Q: What does PBE give for SnTiO$_4$ (Cmmm, no. 65) (1 + 1 superlattice)?
A: The mean distance from Ti to its 6 nearest neighbours is 1.989 Å.